Calculated properties

When wurtzite-type AlN with calcium substituted on 12.5% and titanium on 12.5% of the cation sites (zero pressure, single Al₃₆Ca₆Ti₆N₄₈ SQS realization, uniform (no nucleation or domain walls) switching through the layered hexagonal structure) is calculated with DFT-PBEsol (remark: not checked against measurements), the ferroelectric switching barrier is 129.3 meV per formula unit, the end-point energy difference of the switching path (final minus initial) at fixed dopant arrangement is -4.6 meV per formula unit and the half the switched polarization along c is 121.3 μC cm⁻².